Simulation summary

With r²SCAN, we obtain for substitutional Al on an Zn site with added H near the amorphous HfO₂/amorphous InGaZn₄O₇ interface (within non-crystalline InGaZn₄O₇, 2.3 Å from interface no. 1) (remark: one site in one model; not checked against measurements) a binding energy of H relative to interstitial H at 5.8 Å into the amorphous InGaZn₄O₇, positive for bound, EF at the a-InGaZn₄O₇ VBM of 0.18 eV, a hydrogen binding energy with respect to interstitial H 5.8 Å into amorphous InGaZn₄O₇ (positive = bound), Fermi level in the middle of the amorphous InGaZn₄O₇ band gap of 0.18 eV and a H binding energy relative to interstitial H 5.8 Å into a-InGaZn₄O₇, positive if bound, EF at the CBM of a-InGaZn₄O₇ of 0.18 eV.